Calculated properties

Compound & Symmetry & Case & Theory & Result \\
\hline
Al2PAs & R3m & neutral P-on-As antisite (site 2 of 4), 48-atom cell, from the pure elements & DFT-PBEsol & E_form -0.3 eV \\
monoclinic HgZn5Se3Te3 & Cm & - & DFT (LDA) & calculated largest eigenvalue gap in the neighborhood of the Fermi level 0.373 eV; calculated energy of the lowest unoccupied state relative to the highest occupied state 0.373 eV \\
hexagonal CaMg6Y2 & P6/mmm & (10-10) face, t_film = 15.6 Å & hybrid DFT (HSE06) & calculated band gap Eg 0.0 eV \\
monoclinic Sn2Ge11Si3 & Pm & - & r²SCANh & calculated largest eigenvalue gap in the neighborhood of the Fermi level 0.410 eV; calculated energy of the lowest unoccupied state relative to the highest occupied state 0.410 eV \\